Task: estimate the RPBE//r2SCAN+rVV10 result for the ligand transfer F* + SiCl2(CH3)2 → Cl* + SiFCl(CH3)2, which hands Cl to a top Hf atom (originally bonded to 6 F) on HfF₄(1̄11) facet (1.78 nm² surface cell) (remark: r2SCAN+rVV10 missed its lab check on barriers).
Answer: activation barrier (from the adsorbed state) 0.59 eV, transition-state energy (relative to the separated reactants) 1.41 eV and reverse barrier (from the adsorbed products) 0.45 eV